crystal; symmetry; method; limited electron density-of-states effective mass (r2SCAN) [m_e]
SbSBr; Pnma; derived from a calculation of effective masses (r2SCAN on HSE06+D3's structure, without spin-orbit coupling); 1.46
Br2CLu2; R-3m; derived from a calculation of effective masses (r2SCAN on HSE06+D3's structure, without spin-orbit coupling); 1.23